{"formula": "hydroxylated monoclinic HfO2(-111), with 2.3 terminal OH and 2.3 bridging OH per nm²", "case": "surface Hf atom (bonded to 7 O; 1.8 Å below the adsorbate-free surface's top heavy atom) beside intact adsorbed TaCl5, coverage 0.76 per nm²", "xc": "r2SCAN on r2SCAN+rVV10 geometries", "remark": "a bond of the surface opens", "Bader charge of Hf (ground state) [e]": 2.67, "Bader charge of Hf (with the core hole, counting its charge) [e]": 2.82}